Calculated properties

Hf2Ga2Al (Fdd2), (100) surface, 11.6 Å film
functional: r²SCAN
work function: 4.03 eV

Cu2Pt3 (P4/m)
functional: PBEsol
density of states within about 0.2 eV of the Fermi level: 1.042 states/eV per atom
shear modulus (Hill average): 66.65 GPa
Young's modulus (Hill average): 182.9 GPa
elastic constant C11: 321.3 GPa
elastic constant C12: 202.6 GPa
elastic constant C13: 210.1 GPa